Calculations on Ba3Ag2S4 (C2/m) with r2SCAN yield an ε$_∞$ (r2SCAN) of 5.62.

With r2SCAN, we obtain for Zn(N$_3$)$_2$ (C2) an ε$_∞$ (r2SCAN) of 2.92.

With r2SCAN, we obtain for Sb(BF$_4$)F$_4$ (P2$_1$/c) an ε$_∞$ (r2SCAN) of 2.04.

Calculations on Cd$_3$SbO$_4$(BO$_3$) (Pna2$_1$) with r2SCAN yield an ε$_∞$ (r2SCAN) of 3.81.

Calculations on K$_8$Pb$_3$SnCl$_{16}$ (C2/m) with r2SCAN yield an ε$_∞$ (r2SCAN) of 2.94.

Calculations on chalcopyrite CuBS$_2$ with r2SCAN yield an ε$_∞$ (r2SCAN) of 7.78.

Calculations on K$_2$SnSe$_3$ (Cmce) with r2SCAN yield an ε$_∞$ (r2SCAN) of 5.08.

With r2SCAN, we obtain for Cu$_2$GeO$_3$ (Cc) an ε$_∞$ (r2SCAN) of 5.85.

Calculations on ScIn$_3$S$_6$ (I4$_1$/amd) with r2SCAN yield an ε$_∞$ (r2SCAN) of 6.43.

With r2SCAN, we obtain for Ca6PbO8 (Fm-3m) an ε$_∞$ (r2SCAN) of 3.55.

Calculations on Bi$_2$SnS$_4$ (R-3m) with r2SCAN yield an ε$_∞$ (r2SCAN) of 15.57.

Calculations on orthorhombic Sr$_2$Si with r2SCAN yield an ε$_∞$ (r2SCAN) of 12.40.